Computed values

crystal, symmetry, system, method, remark, result, lab value
MgTi2O4, Fd-3m, -, HSE06, without LO-TO splitting, highest zone-center phonon frequency 648 cm-1, -
cubic Ga1 O4 Ta1, No. 216, -, HSE06, -, calculated smallest direct gap 6.391 eV; shear modulus (Hill average) 19.71 GPa; Young's modulus (Hill average) 55.44 GPa; elastic constant C11 114.7 GPa; elastic constant C12 90.20 GPa; elastic constant C44 27.14 GPa, -
tetragonal C1 Si6 Sn1, No. 111, (001)-plane biaxial strain: +1.2%, MS2, -, "energy relative to the unstrained cell 3.121 meV/atom; mean in-plane stress, positive in tension 2.264 GPa", -
V4PdSi5, P4/mmm, -, MS-B86bl, -, density of states within about 0.2 eV of the Fermi level 0.879 states/eV per atom, -
HfThF8, I-4m2, -, PET-MAD-S 1.6 (machine-learned potential), -, shear modulus (Hill average) 22.27 GPa; Young's modulus (Hill average) 60.37 GPa; elastic constant C11 194.2 GPa; elastic constant C12 67.34 GPa; elastic constant C13 50.10 GPa; elastic constant C33 52.87 GPa, -
orthorhombic Au1 H1 S1, No. 39, -, HSE06+D3(BJ), -, volume 17.4 Å³/atom, -
Rh2CuAl9, P-3m1, -, PET-OMat-S (machine-learned potential), -, volume 14.7 Å³/atom, -
h-BN, P63/mmc, -, GW (G0W0@r2SCAN), -, calculated band gap 6.05 eV, band gap 6.0 eV (hexagonal)
NaLi2Lu3S6, C2/m, -, WC, -, calculated band gap 2.04 eV, -
orthorhombic B4 Co3 Ir3 Sc2, No. 65, -, GGA-PBEsol, doubtful: the cell and its end members may not have kept one structure, energy of mixing from ScIr3B2 and ScCo3B2 in the P6/mmm structure 6.709 meV/atom, -
trigonal Hf1 Mn2 O6, No. 162, -, DD-RSH-CAM, not the ground state, largest spin moment on one atom 2.928 μB, -
NiCuIn4, P4/mmm, -, GGA-PBEsol, -, bulk modulus 84 GPa, -
orthorhombic ordered Al0.75Ga0.25P, No. 38, -, GGA-PBEsol, -, mean electronic relative permittivity 8.565; long-wavelength refractive index (mean over directions) 2.927, -
YHfPtPd, F-43m, -, GGA-PBEsol, -, density of states within about 0.2 eV of the Fermi level 0.801 states/eV per atom; mean Fermi velocity 4.877 10⁵ m/s; shear modulus (Hill average) 19.06 GPa; Young's modulus (Hill average) 54.71 GPa; elastic constant C11 178.9 GPa; elastic constant C12 123.2 GPa, -
orthorhombic S1 Sn1, No. 62, -, HSE06, -, calculated band gap 0.94 eV, band gap 1.1 eV
CdHg2Te3, I-4m2, -, PET-MAD-S 1.6 (machine-learned potential), -, volume 35.4 Å³/atom, -
hexagonal As1 C2 Sn1 Ta4, No. 187, -, HSE06, -, volume 14.8 Å³/atom, -
Ti5Cd, P2/m, -, GGA-PBEsol, -, density of states within about 0.4 eV of the Fermi level 1.357 states/eV per atom; highest zone-centre vibration of the computed cell 263.4 cm⁻¹, -
monoclinic P1 S2 Se1 Zn1, No. 12, -, rVV10, -, hole mass (harmonic mean over directions) 0.655 m_e; shear modulus (Hill average) 14.34 GPa; Young's modulus (Hill average) 37.46 GPa; Poisson's ratio (Hill average) 0.306, -
orthorhombic Pt1 Rh1 V1 W1, No. 47, strained +4.5% in shear between [100] and [001], GGA-PBEsol, -, calculated band gap 0.00 eV, -
hexagonal B1 C1 Ta2, No. 187, -, HSE03, -, calculated band gap 0.00 eV, -
tetragonal Bi1 Cs2 F5 O1, No. 107, -, HSE06, -, volume 24.0 Å³/atom, -
CrGa, P213, -, GGA-PBEsol, not the ground state; doubtful, lowest optical phonon at the zone centre (negative if imaginary) 18.53 cm⁻¹, -
tetragonal Cd2 Mg1 S2 Se1, No. 119, -, GGA-PBEsol, -, bulk modulus 57 GPa, -